[r2SCAN+rVV10] Ta4BTe8 (Pbam): √⟨u_a²⟩ of Ta at 298 K = 0.078 Å, root-mean-square displacement of tantalum atoms along b at 298 K = 0.069 Å, √⟨u_c²⟩ of Ta at 298 K = 0.075 Å, √⟨u_a²⟩ of B at 298 K = 0.084 Å, root-mean-square displacement of boron atoms along b at 298 K = 0.076 Å, √⟨u_c²⟩ of B at 298 K = 0.075 Å